{"compound": "ordered SnS0.8Se0.2", "space_group": "Immm", "method": "MACE-MPA-0 (machine-learned potential)", "remark": "without LO-TO splitting", "top optical phonon [cm-1]": 233}
{"compound": "LiCuS", "space_group": "P6_3/mmc", "system": "+3% equibiaxial strain in (0001)", "method": "PBE+D3", "mean electron mass [m_e]": 0.19}